First-principles data

[HSE06] calcium magnesium sulfide Ca2MgS3 in Immm, (010) surface, film 13.8 angstroms in thickness: surface formation energy = 0.4 J/m2
[PBEsol] Cr-Fe-Ir compound CrFe4Ir in F-43m, neutral Ir-site vacancy (V_Ir), 24-atom supercell, referenced to the pure elements (remark: doubtful): defect formation energy = 3.7 eV
[HSE06] Th-Au-In compound ThAu2In in Fm-3m, (110) surface, film 7.5 angstroms in thickness: calculated electronic band gap = 0.0 eV
[r2SCAN] MgY2Sc, (110) film, about 7 Å thick, with Ag for the outermost Mg: work function Φ = 2.9 eV
[PBEsol] Y-Rh-Zn compound YRhZn in P-62m, (10-10) surface, film 18.3 angstroms in thickness: calculated electronic band gap = 0.0 eV
[r2SCAN] Co-Cu compound CoCu in R-3m, (11-20) surface, film 7.4 angstroms in thickness: density of states N(E) averaged over approximately EF ± 0.2 eV = 0.615 states/eV per atom, degree of spin polarisation around EF = -42.17 %, max. atomic spin moment ms = 2.100 μB
[r²SCAN+rVV10] iron titanium oxide Fe2TiO5 in C2/c: max. atomic spin moment ms = 3.830 μB
[HSE06+D3(BJ)] vanadium molybdenum niobium sulfide VMo2NbS8 in Cm, neutral S-site vacancy (v_S) (site 8 of 8), supercell size: 24 atoms: density of states N(E) averaged over approximately EF ± 0.4 eV = 0.268 states/eV per atom
[PET-OMat-S (machine-learned potential)] Hf-Mn-Rh compound Hf2MnRh in P4/mmm: elastic constant C44 = 64.00 GPa, isotropic Poisson ratio (VRH) = 0.310, longitudinal wave speed cL in a polycrystal = 4.582 km/s, vt (polycrystal) = 2.406 km/s, elastic Debye temperature θD = 314.9 K
[PBEsol] lithium manganese iridium oxide LiMnIrO6 in P312, (11-20) surface, film 7.5 angstroms in thickness: work function Φ = 6.3 eV
[PBEsol] Ti-Cu-Ga compound Ti3Cu2Ga in P4/mmm, (110) surface, film 7.9 angstroms in thickness: work function Φ = 4.0 eV
[HSE06] MnSeF in P3m1, sheet, 4 layers: magnetic moment per atom = 1.3 μB/atom
[BEEF-vdW] potassium zirconium telluride KZrTe2, (11-20)-cut slab, ≈8-Å-thick layer with the outermost K substituted by Cs, indices in the ordered crystal's lattice basis: density of states N(E) averaged over approximately EF ± 0.2 eV = 0.586 states/eV per atom
[BEEF-vdW] MoCuO4-III (remark: not the ground state): max. atomic spin moment ms = 0.595 μB
[PBEsol] La2Ni3AlGe4 in C222, In substituting for Ge (site 1 of 3), 1 in 12: energy of substitution = 1.0 eV
[HSE06] V-Al compound V5Al3 in I-4m2, (100) surface, film 7.4 angstroms in thickness: work function Φ = 4.5 eV
[r2SCAN] BaCu2O4 in I41/a, neutral Ba vacancy, 28-atom cell: total magnetic moment per cell = 1.999 μB, max. atomic spin moment ms = 0.181 μB
[LDA] Hf-Ta-Al compound HfTaAl4 in F-43m, Zr on the Hf site (Zr_Hf), 1 of 4 replaced: 589 nm reflectivity = 53.95 %, optical constant n at 589 nm = 4.020, extinction coefficient k at 589 nm = 3.117, optical constant n at 193 nm = 1.292, extinction coefficient k at 193 nm = 2.748
[r2SCAN] lead tin sulfide Pb3SnS4 in C2/m, (010) surface, film 4.1 angstroms in thickness: surface formation energy = 0.2 J/m2
[rMS-RPBEl] strontium ruthenium iron germanide SrRuFeGe2 in I-4m2: density of states N(E) averaged over approximately EF ± 0.4 eV = 0.530 states/eV per atom, degree of spin polarisation around EF = -33.84 %, max. atomic spin moment ms = 2.088 μB
[r²SCAN+SOC] barium gold germanide Ba4Au5Ge3 in Cm: density of states N(E) averaged over approximately EF ± 0.4 eV = 0.359 states/eV per atom
[optB88-vdW] Mg6ZnAl in C2/m, Sn substituting for Zn, 1 in 4 (remark: doubtful: it includes the strain energy of another functional's geometry): energy of substitution = 0.0 eV
[LDA] titanium vanadium germanide TiVGe in Pnma, (001) surface, film 16.0 angstroms in thickness (remark: doubtful: it includes the strain energy of another functional's geometry): surface formation energy = 2.7 J/m2
[PBEsol] HfZr4TiN6 in Pm, C substituting for N (next to 2 Ti and 4 Zr), 1 in 12: density of states N(E) averaged over approximately EF ± 0.4 eV = 0.328 states/eV per atom